{"compound": "ZnInGaO₄", "space_group": "No. 160", "system": "cobalt substitutional on gallium (Co_Ga), ordered model, neutral, 2 unpaired electrons", "method": "HSE06 hybrid DFT", "distance from Co to O (the nearest O) [Å]": 1.86, "stretching force constant between Co and O (the nearest O) [eV/Å²]": 8.5, "distance from Co to O (the 2nd to 4th nearest O) [Å]": 1.93, "stretching force constant between Co and O (the 2nd to 4th nearest O) [eV/Å²]": 5.5, "distance from Co to O (the 5th nearest O) [Å]": 1.93, "stretching force constant between Co and O (the 5th nearest O) [eV/Å²]": 6.2}
{"compound": "atomic Cl adsorbate/Cu(111) system", "method": "r²SCAN+rVV10//rev-vdW-DF2", "remark": "the same calculation in rev-vdW-DF2 missed its lab check", "adsorption energy (negative if bound) [eV]": -3.66, "formation energy (against HCl(g) and H2(g)) [eV]": -1.39}
{"compound": "NbRh3", "space_group": "P63/mmc", "method": "PBEsol + Boltzmann transport", "remark": "the same calculation in r2SCAN missed its lab check", "electron mean free path at 295 K, as ρλ over the phonon-limited resistivity (along a) [nm]": 9.67, "electron mean free path at 295 K, as ρλ over the phonon-limited resistivity (along c) [nm]": 8.70, "current-weighted electron mean free path at 295 K (along a) [nm]": 11.9, "current-weighted electron mean free path at 295 K (along c) [nm]": 10.8}
{"compound": "1L-BN on polar 1L-CuBiP₂Se₆", "system": "√7×√7 on 1×1 cells, rotated by 19°, the polar layer strained to fit, the polar layer's dipole towards BN, which lies on its side with the Cu", "method": "HSE06 on r²SCAN+rVV10 geometries", "remark": "not checked against measurements", "calculated band gap [eV]": 2.19}
{"compound": "freestanding β-phase ZrNCl monolayer with one N atom replaced by O", "method": "HSE06 hybrid DFT", "most stable charge with Fermi level in mid gap [e]": 1, "highest stable charge [e]": 1, "lowest stable charge [e]": 0.00}
{"compound": "clean Ru(0001) surface", "system": "Cl atom (bonded to Mo, and to Ru of the surface; one of 2 alike) of intact adsorbed MoCl5, coverage 0.99 per nm²", "method": "RPBE ΔSCF on r²SCAN+rVV10 geometries", "remark": "not checked against measurements", "core-level Cl 2p3/2 binding-energy shift (relative to Cl bonded to H in gaseous HCl, after adding the adsorbate-free surface's work function) [eV]": -3.83}
{"compound": "F-covered monoclinic ZrO₂(1̄11), 18.0 F atoms/nm²", "system": "ligand transfer F* + SiHCl(CH3)2 → Cl* + SiHF(CH3)2, which hands Cl to a top Zr atom (originally bonded to 5 F and 3 O), 1.33 nm² cell", "method": "transition-state theory on HSE06-D3(BJ)//r²SCAN+rVV10", "remark": "r2SCAN+rVV10 missed its lab check on barriers; a lower path may exist; the starting site has a lower form; the surface is metastable, as it has a lower form", "log10 of the rate of crossing the barrier in s⁻¹ (from the gas at 1 Torr, per free site, 150 °C)": -10.8, "log10 of the rate of crossing the barrier in s⁻¹ (from the gas at 1 Torr, per free site, 250 °C)": -8.6, "log10 of the rate of crossing the barrier in s⁻¹ (from the gas at 1 Torr, per free site, 350 °C)": -7.2, "log10 of the rate constant of crossing the barrier in s⁻¹ (from the adsorbed state, 150 °C)": -7.0, "log10 of the rate constant of crossing the barrier in s⁻¹ (from the adsorbed state, 250 °C)": -3.3, "log10 of the rate constant of crossing the barrier in s⁻¹ (from the adsorbed state, 350 °C)": -0.8}
{"compound": "gaseous BFI", "system": "name: fluoroiodoboron", "method": "ωB97X-D3(BJ)", "B-F distance [Å]": 1.300, "B-I distance [Å]": 2.132, "F-B-I angle [degrees]": 123}
{"compound": "amorphous TiO₂ film surface with an areal OH density of 4.1/nm²", "system": "reaction O-H* + HfCp(OMe)3 → O-Hf(C5H5)(OMe)2* + MeOH (HfCp(OMe)3 = (cyclopentadienyl)trimethoxohafnium), 1.46 nm² cell, gas at 10 Pa", "method": "transition-state theory on HSE06-D3(BJ)//r²SCAN+rVV10", "remark": "r2SCAN+rVV10 missed its lab check on sticking probabilities; one patch of a glass that a learned potential made; with estimated vibrations", "log10 of the net rate per site in s⁻¹, ignoring competing reactions (150 °C)": 4.1, "log10 of the net rate per site in s⁻¹, ignoring competing reactions (250 °C)": 4.1, "log10 of the net rate per site in s⁻¹, ignoring competing reactions (350 °C)": 4.1, "log10 of the net rate per site in s⁻¹, ignoring competing reactions (450 °C)": 4.0}
{"compound": "LuSn₂", "space_group": "No. 63", "system": "r2SCAN structure, axes c < a < b", "method": "r²SCAN + SOC + Boltzmann transport with a constant relaxation time", "remark": "the same calculation in r2SCAN missed its lab check on Hall coefficients for a constant mean free path; the mean Hall coefficient's sign depends on the scattering that is assumed", "ordinary weak-field Hall coefficient at 295 K (negative if electron-like) (field along a) [×10⁻¹⁰ m³/C]": -0.956, "ordinary weak-field Hall coefficient at 295 K (negative if electron-like) (field along b) [×10⁻¹⁰ m³/C]": -0.935, "ordinary weak-field Hall coefficient at 295 K (negative if electron-like) (field along c) [×10⁻¹⁰ m³/C]": -1.48, "ordinary weak-field Hall coefficient at 295 K (negative if electron-like) (averaged over directions) [×10⁻¹⁰ m³/C]": -1.12}
{"compound": "hexafluoroacetylacetone (enol) adsorbed on TiN(111), with a full layer of O in the places of the next N, and H on one O in three", "system": "coverage 1.08 per nm², intact", "method": "r²SCAN+rVV10", "remark": "an idealized termination; a bond of the surface opens", "deformation energy of the surface [eV]": 2.93, "deformation energy of the adsorbate [eV]": 1.30, "interaction energy of the deformed adsorbate and surface [eV]": -5.53, "nonlocal dispersion term of the adsorption energy [eV]": -0.45}
{"compound": "gas-phase dissociative ionization e⁻ + Hdmap → dmap⁺ (rearranged) + H + 2 e⁻", "system": "parent molecule: 1-dimethylamino-2-propanol, dmap: 1-dimethylamino-2-propoxyl radical", "method": "B2GP-PLYP-D3(BJ)//ωB97X-D3(BJ)", "remark": "this method's mean absolute error is over its lab check's limit", "thermochemical threshold energy at 0 K [eV]": 9.10}
{"compound": "Si0.5Ge0.5(100), with OH on each dimer's Si and H on its Ge, on alternate sides of the row", "system": "recoil ejection of H from the surface, kick along the outward normal to the H atom, which has 1 H-O bond to the surface and is outermost, 1.22 nm² cell at 0 K, one trajectory after a recoil of 5.239 eV", "method": "r²SCAN molecular dynamics", "kinetic energy of the H along the normal (at 1.81 fs) [eV]": 3.36, "kinetic energy of the H along the normal (at 4.31 fs) [eV]": 1.06, "kinetic energy of the H along the normal (at 9.4 fs) [eV]": 0.27, "kinetic energy of the H along the normal (at 17.12 fs) [eV]": 0.19}
{"compound": "clean Si(001)-2×1, with its top layer of P", "system": "neutral Sn atom on Si's site, 2.36 nm² cell", "method": "r²SCAN+rVV10", "remark": "its k-points omit Γ, so the gap may be too wide", "highest occupied level of the slab (with Sn in the second atomic layer, relative to vacuum) [eV]": -5.83, "lowest unoccupied level of the slab (with Sn in the second atomic layer, relative to vacuum) [eV]": -4.63, "highest occupied level of the slab (with Sn in the third atomic layer (between the dimer rows), relative to vacuum) [eV]": -5.82, "lowest unoccupied level of the slab (with Sn in the third atomic layer (between the dimer rows), relative to vacuum) [eV]": -4.65}
{"compound": "otherwise clean GaN(10-10)", "system": "loss peak (mostly the N-H stretch of NH bonded to three Ga) in the infrared difference spectrum (after less before, reacting groups only, field normal to the surface, 20 cm-1 line width) of the step H* + H* → H2(g) (at two bonded surface atoms (Ga-H and N-H)), 1.3 nm² cell", "method": "r²SCAN+rVV10", "remark": "the product may have lower forms", "harmonic wavenumber [cm-1]": 3428}
{"compound": "TaN", "space_group": "No. 187", "system": "unsupported (0001) film with a thickness of 2.16 nm, made, 15 atomic layers, both faces Ta-terminated", "method": "PBEsol on rescaled r²SCAN geometries", "remark": "functionals differ widely on its moments", "largest atomic magnetic moment [μB]": 0.00}
{"compound": "the gas-phase dissociation Mo(Me-amd)2⁺ → Mo(Me-amd)⁺ + Me-amd", "system": "Me-amd: N,N'-dimethylacetamidinato", "method": "ωB97M-V//ωB97X-D3(BJ)", "remark": "not checked against measurements", "dissociation energy at 0 K [eV]": 4.56}
{"compound": "Al–Cl bond cleavage in Al(N(CH₃)₂)Cl* to give Al(N(CH₃)₂)* and Cl* on Al-terminated RuAl(100)", "method": "harmonic transition-state theory on rev-vdW-DF2", "remark": "this method missed its lab check on barriers", "log10 of the forward rate constant in s⁻¹ (200 °C)": 8.1, "log10 of the forward rate constant in s⁻¹ (300 °C)": 8.8, "log10 of the forward rate constant in s⁻¹ (400 °C)": 9.4, "log10 of the backward rate constant in s⁻¹ (300 °C, per site at unit coverages)": 10.0}
{"compound": "Hf₀.₅Zr₀.₅O₂ + 6.25 at.% Ge (cation basis), orthorhombic Pbca, antipolar", "system": "clamped to the polar phase's (001) plane at -1% biaxial strain, in its own lowest orientation, one quasi-random Hf15Zr15Ge2O64 cell", "method": "r²SCAN+rVV10", "mean Bader charge of Ge [e]": 2.50, "mean Bader charge of Hf [e]": 2.73, "mean Bader charge of Zr [e]": 2.69, "mean Bader charge of O [e]": -1.35}
{"compound": "4H-SiC", "space_group": "P63mc", "system": "interstitial Pt, net spin 0 μB at charge +2 and 1 μB at charge +1", "method": "HISS", "remark": "such barriers missed their lab check, and real ones can be far lower", "Marcus capture barrier (hole capture at charge +1) [eV]": 0.04}
{"compound": "non-crystalline silicon oxycarbide containing 9 atom % C but no H (simulation cell Si₄₂C₁₀O₆₄)", "system": "one CO molecule, at one cell's lowest site, centred 3.41 Å from the nearest atom of the undisturbed glass, closest contact O to O 3.17 Å", "method": "PBE0-D3(BJ) on r²SCAN+rVV10 geometries", "remark": "not checked against measurements; the glass is a bond-switching model; for the intact gas, which may also react with the glass", "solution energy (from the free gas, negative if bound) [eV]": -0.37}
{"compound": "monoclinic HfO₂", "space_group": "No. 14", "system": "strontium substitutional on hafnium (Sr_Hf), net spin 2 μB at charge +2 and 1 μB at charge +1, in a metastable form at charge +1", "method": "r2SCAN meta-GGA", "remark": "one charge would lose its carrier to a band; from an extrapolated curve; such values missed their lab check", "relaxation energy (charge +2, from the geometry of charge +1) [eV]": 0.76, "Huang Rhys factor (charge +2, from the geometry of charge +1)": 22}
{"compound": "hydroxylated α-cristobalite SiO₂(101) (4.9 OH/nm², single silanols)", "system": "etch step (*O)2TiF2 + HF(g) → (*O)TiF3 + *OH (HF breaking the Ti-O back bond; once the site has reacted with 1 HF; Ti in place of the reacting Si atom; the site also has a dative bond to *OH), 1.63 nm² cell", "method": "HSE06-D3(BJ)//r²SCAN+rVV10 with a ωB97M-V cluster correction", "remark": "not checked against measurements", "adsorption energy before reaction (negative if bound) [eV]": -0.67, "reaction energy (from the separated reactants to the product) [eV]": -0.38}
{"compound": "isolated neutral Li–Au atom pair", "system": "lowest electronic state found, relative to the separate atoms", "method": "scalar-relativistic ωB97M-V", "remark": "not checked against measurements", "interaction energy (0.125 Å apart) [eV]": 9759.6, "interaction energy (0.15 Å apart) [eV]": 6927.5, "interaction energy (0.2 Å apart) [eV]": 3831.1, "interaction energy (0.25 Å apart) [eV]": 2350.0, "interaction energy (0.3 Å apart) [eV]": 1548.5, "interaction energy (0.35 Å apart) [eV]": 1061.9}
{"compound": "Nb", "space_group": "No. 229", "system": "Ag solute substituting for Nb at the screw dislocation with Burgers vector 1/2⟨111⟩, Burgers vector 1/2⟨111⟩, line along ⟨111⟩, one defect per 8.5 Å of line", "method": "DFT (PBEsol)", "distance from Ag to its nearest atom (in the bulk) [Å]": 2.85, "Löwdin charge of Ag (in the bulk) [e]": 0.60}
{"compound": "pseudomorphic palladium on iridium (110)", "method": "r²SCAN+rVV10", "biaxial misfit strain (positive if stretched) (against its own fcc (110)) [%]": -1.5}
{"compound": "an isolated pair of neutral Co and I atoms", "system": "lowest electronic state found, spin-unrestricted", "method": "scalar-relativistic r²SCAN", "net number of unpaired spins (0.8 Å apart)": 0.00, "net number of unpaired spins (0.9 Å apart)": 0.00, "net number of unpaired spins (1 Å apart)": 0.00, "net number of unpaired spins (1.1 Å apart)": 0.00, "net number of unpaired spins (1.2 Å apart)": 2, "net number of unpaired spins (1.3 Å apart)": 2}
{"compound": "amorphous In-Ga-Zn oxide (In:Ga:Zn = 1:3:2)", "system": "O atom (bonded to 1 Ga and 2 Zn; 3.60 Å from the defect) at an O vacancy holding two H (charge 0; as two H on metals; the missing O was bonded to 1 In, 1 Ga and 2 Zn; nearest metals Zn at 1.7 Å, Ga at 1.9 Å, Zn at 2.3 Å, In at 2.4 Å and Zn at 3.5 Å)", "method": "LAK on r²SCAN geometries", "remark": "such values missed their lab check; a learned potential made the glass", "quadrupole coupling C_Q of ¹⁷O [MHz]": 4.41}
{"compound": "an isolated pair of neutral Sr and Ta atoms", "system": "lowest electronic state found, relative to the separate atoms", "method": "scalar-relativistic r²SCAN", "remark": "not checked against measurements; lacks spin-orbit coupling, which matters here", "interaction energy (1.8 Å apart) [eV]": 7.198, "interaction energy (2 Å apart) [eV]": 2.615, "interaction energy (2.2 Å apart) [eV]": 0.614, "interaction energy (2.4 Å apart) [eV]": -0.333, "interaction energy (2.6 Å apart) [eV]": -0.758}
{"compound": "otherwise H-covered Si(001) with a (2×1) reconstruction", "system": "reaction SiHCl3(g) → SiHCl2* + Cl* (dissociative adsorption; SiHCl2 goes to the As atom and Cl to the Si atom) at the two atoms of one dimer (bare Si and bare As), 2.36 nm² cell", "method": "transition-state theory on rev-vdW-DF2//r²SCAN+rVV10", "remark": "r2SCAN+rVV10 missed its lab check on barriers", "log10 of the rate of crossing the barrier in s⁻¹ (from the gas at 1 Torr, per free site, 400 °C)": -3.2, "log10 of the rate of crossing the barrier in s⁻¹ (from the gas at 1 Torr, per free site, 600 °C)": -2.1, "log10 of the rate of crossing the barrier in s⁻¹ (from the gas at 1 Torr, per free site, 800 °C)": -1.4, "log10 of the rate of crossing the barrier in s⁻¹ (from the gas at 1 Torr, per free site, 1000 °C)": -0.8, "log10 of the rate constant of crossing the barrier in s⁻¹ (from the adsorbed state, 400 °C)": 5.7, "log10 of the rate constant of crossing the barrier in s⁻¹ (from the adsorbed state, 600 °C)": 7.1}
{"compound": "TS of the protolysis MoF₅(g) + HCl(g) → MoClF₄(g) + HF(g)", "system": "doublet path", "method": "ωB97X-D3(BJ)", "H-F distance (forming bond) [Å]": 1.27, "H-F Mayer bond order (forming bond)": 0.32}
{"compound": "Bi-doped Si₃Ge (P-4m2, 2.08% of Si sites substituted, 7.5×10²⁰ cm⁻³)", "system": "ordered alloy, periodic array of neutral dopants, site beside 2 Si and 2 Ge, at the undoped r2SCAN lattice, site symmetry mm2", "method": "r2SCAN meta-GGA", "remark": "not checked against measurements; another form is close in energy, and other methods may prefer it", "change from spin-orbit coupling in the Fermi level's depth in the band (undoped host with as many electrons in rigid bands) [eV]": 0.000}